First-principles data

intermetallic VIr2(101) [I41/amd], 7.4 Å film by PBEsol => calculated band gap 0.00 eV
Ac4O4Br3Cl [I4mm] by PBEsol => hole mass (harmonic mean over directions) 0.721 m_e, shear modulus (Hill average) 32.73 GPa, Young's modulus (Hill average) 83.70 GPa, highest zone-centre vibration of the computed cell 481.7 cm⁻¹, energy of mixing from AcOBr and AcOCl in the P4/nmm structure 4.409 meV/atom, Poisson's ratio (Hill average) 0.279
C2GaHf4Se [P-6m2], Sn_Ga center, 1 in 4 by r²SCAN => lattice constant a 3.362 Å, lattice constant c 13.24 Å, mean distance from the doped site to its 6 nearest neighbours 2.998 Å, change in volume per atom 0.936 %
Bi3S2Sb3Te7 [P1], nanosheet, 1 layer by HSE06+D3 => cleavage energy 0.23 J/m2
W2AlInO8 [P-3m1] by r²SCAN (remark: doubtful: the cell and its end members may not have kept one structure) => energy of mixing from WInO4 and WAlO4 in the P-3m1 structure 217.4 meV/atom
intermetallic HfTaMnAu9 [I4/mmm] by PBEsol => calculated band gap 0.00 eV
intermetallic Mn5FeCo4(110) [P4/mmm], 4.0 Å film by PBEsol (remark: doubtful) => surface energy 2.77 J/m2
In4Po3Rb4Te [Cm] by PBEsol => energy of mixing from RbInPo and RbInTe in the Cmcm structure 1.189 meV/atom
SrNiF4 (strontium nickel fluoride), thin (010)-oriented layer, about 7 Å thick (on the ordered crystal's own axes), with Cl for the outermost F by HSE12s => ionization energy 8.95 eV
MnB [I41/amd], V substituting for Mn, 1 in 16 by r²SCAN => density of states within about 0.4 eV of the Fermi level 0.379 states/eV per atom, spin polarisation near the Fermi level 10.44 %, net spin moment of the cell 32.29 μB, largest spin moment on one atom 2.372 μB
ZrTaO4 (zirconium tantalum oxide) [P21/c], (001) facet, 10.5 Å film by r2SCAN-L => electron affinity 3.62 eV
intermetallic Sc5Co4Ga(101) [P4/mmm], 9.2 Å film by rev-vdW-DF2 => work function 3.86 eV